Calculated properties

When monoclinic Y<sub>5</sub>O<sub>4</sub>(TeO<sub>3</sub>)<sub>2</sub>Br<sub>3</sub> [C2/m] is calculated with r2SCAN meta-GGA, the mean atomic volume is 17.4 Å^3/atom.